Simulation summary

Cs2NiTeO6 (P-3m1) (on the lattice of Cs2PdTeO6) was studied in HSE, where its computed E$_{gap}$ equals 2.71 eV. Within r²SCAN, Pb$_3$SnCs$_4$Br$_{12}$ (No. 87) is found to have a computed E$_{gap}$ of 1.78 eV. Within HSEsol, Al$_3$GaAs$_4$ (No. 160) (-1% (0001) biaxial strain) is found to have a computed E$_{gap}$ of 1.90 eV. Measurements on unstrained Ga0.25Al0.75As (alloy, F-43m) find a band gap of 2.0 eV (300 K, indirect, Schottky barrier photoresponse). CrLiCs$_2$Br$_6$ (No. 164) (magnetic ordering: UUD) was studied in HSE, where its computed E$_{gap}$ equals 3.15 eV. CsHN$_2$MoO$_9$ (No. 14) was studied in GGA-PBEsol, where its computed E$_{gap}$ equals 3.47 eV. Within r2SCANh, ZnSn$_3$Cd$_2$O$_6$ (No. 99) is found to have a computed E$_{gap}$ of 1.45 eV. MoWNbSe$_6$ (No. 8) (-1% (010) biaxial strain) was studied in r2SCAN+D3(BJ), where its computed E$_{gap}$ equals 0.00 eV. AlInAs$_2$ (No. 156) (-1% (11-20) biaxial strain) was studied in r²SCAN, where its computed E$_{gap}$ equals 1.15 eV. IrNiGe2Si2 (R-3m) was studied in optB88-vdW, where its computed E$_{gap}$ equals 0.00 eV. Al$_2$CrZr$_3$C$_2$ (No. 156) was studied in HSE, where its computed E$_{gap}$ equals 0.00 eV. wurtzite ZnO (P63mc) was studied in r2SCANh, where its computed E$_{gap}$ equals 2.10 eV. Experiment gives it a band gap of 3.37 eV (wurtzite, bulk). CaZnCdWO6 (R3) was studied in r²SCAN, where its computed E$_{gap}$ equals 3.22 eV. Sr2ZnPBi (Cmc21) was studied in GGA-PBEsol, where its computed E$_{gap}$ equals 0.00 eV. Within HSEsol, CoV$_{15}$ (No. 65) is found to have a computed E$_{gap}$ of 0.00 eV. Within HSE, In$_5$RhSc (No. 123) (uniaxial strain ∥ [100]: +1%) is found to have a computed E$_{gap}$ of 0.00 eV. AlIr$_2$Ti (No. 225) was studied in GAM, where its computed E$_{gap}$ equals 0.00 eV. Within HSE, BiInBa$_2$P (No. 11) (P = 0.5 GPa) is found to have a computed E$_{gap}$ of 0.00 eV. Ta5Nb4 (Fmmm) (-0.75% uniaxial strain along [010]) was studied in GGA-PBEsol, where its computed E$_{gap}$ equals 0.00 eV. Within M06-2X, SnHgCu$_2$Te$_4$ (No. 40) is found to have a computed E$_{gap}$ of 2.83 eV. Within GGA-PBEsol, Ag2CoSiTe4 (I-4) (remark: not the ground state) is found to have a computed E$_{gap}$ of 0.00 eV. Within r²SCAN, TaPt4Ni4 (I4/mmm) is found to have a computed E$_{gap}$ of 0.00 eV. Within HLE17, W2Ir3Zn (P4/mmm) is found to have a computed E$_{gap}$ of 0.00 eV. Co3BiO8 (R-3m) (at 20 GPa) was studied in revTPSS, where its computed E$_{gap}$ equals 0.00 eV. Within LDA, Sr2ZrPbO6 (Pmma) is found to have a computed E$_{gap}$ of 1.99 eV.